Calculated properties

Compound  Space group  System  Method  Remark  Result
LiLaPt2O4  P42/mmc  -  HSE06 hybrid DFT  -  calculated bandgap energy 1.1 eV
LiCaCuSiS$_4$  #144  (10-12) slab  r2SCAN meta-GGA  perhaps lowered by a distortion  surface energy per unit area 0.5 J/m2
CsTa3O8(010)  Cmcm, #63  -  r2SCAN meta-GGA  -  surface energy per unit area 0.3 J/m2
Ti$_3$Ag$_3$C$_2$  #166  -  r2SCAN meta-GGA  -  crystal density 7.24 g/cm3; decomposition energy ΔE$_d$ (compound minus competing phases) 21 meV/atom; cohesive energy 5.27 eV per atom; total DOS at the Fermi energy 0.32 per eV per atom
Cs$_3$LuHf$_2$Ge$_3$TeO$_{16}$  #8  -  r2SCANh  -  ΔH$_f$ -2.5 eV per atom
BaFe3PtSb12  R-3  -  r2SCAN meta-GGA  -  ΔH$_f$ -0.2 eV per atom
Th$_4$GeTeSe$_2$  #123  -  r2SCAN+rVV10  -  ΔH$_f$ -1.4 eV per atom
HfAs2S2  R-3m  -  HSE06 hybrid DFT  -  calculated bandgap energy 0.4 eV